[HSE06] cubic CdS (space group F-43m): calculated energy gap = 2.19 eV; vs observed: band gap 2.42 eV (sphalerite, 298 K)
[SCAN] Zr3S2Se4 (space group P-3m1), on the lattice of Sn3S2Se4: calculated energy gap = 0.70 eV
[HSE06@PBE] SnSi2O6 (space group C222): calculated energy gap = 4.99 eV
[PBE+D3] SiO2 (space group P6222), -0.5% uniaxial strain along [0001]: calculated energy gap = 5.57 eV; vs observed: unstrained SiO2 (amorphous): band gap 8.8 eV (photoconductivity threshold taken as the gap)
[GW (G0W0 from PBE)] MgZnSSe (space group Pmm2): calculated energy gap = 3.10 eV
[HSE06@PBE] GeSi2N4 (space group P2_1/m), (001)-plane biaxial strain: -1.5%: calculated energy gap = 5.36 eV
[PBE+rVV10L] CdSiSeTe2 (space group R3m), (0001) in-plane biaxial strain of -3.6%, no out-of-plane cell relaxation: calculated energy gap = 0.00 eV
[r2SCAN] calcium lead titanium oxide (CaPbTi2O6) (space group P4/mmm): calculated energy gap = 1.88 eV